Simulation summary

compound & symmetry & system & method & remark & ω_max(Γ) [cm⁻¹] \\
\hline
tetragonal AlTa4Si & I422, tetragonal & - & PET-MAD-S 1.6 (machine-learned potential) & without LO-TO splitting & 443 \\
cubic ordered Cs0.5Rb0.5VN2 & F-43m, cubic & -2% uniaxial strain parallel to [110] & HSE06 & without LO-TO splitting & 1105 \\
orthorhombic Au5Nb & Cmmm, orthorhombic & - & PBEsol & without LO-TO splitting & 171 \\
rhombohedral ordered Ga0.5Al1.5PBi & R3m, rhombohedral & - & r2SCAN & without LO-TO splitting & 426 \\
W2GaC & R3m & +2.4% biaxial strain in the (0001) plane & r2SCAN & without LO-TO splitting & 629 \\
orthorhombic AlZn2Ti3 & Cmmm, orthorhombic & - & MACE-MPA-0 (machine-learned potential) & without LO-TO splitting & 306 \\
orthorhombic IrNiRu2Sr2As4 & C222, orthorhombic & -2.4% (010) biaxial strain & r2SCAN & without LO-TO splitting & 293 \\
tetragonal Ga2Re2YC & P4/mmm, tetragonal & - & MACE-MPA-0 (machine-learned potential) & without LO-TO splitting & 465 \\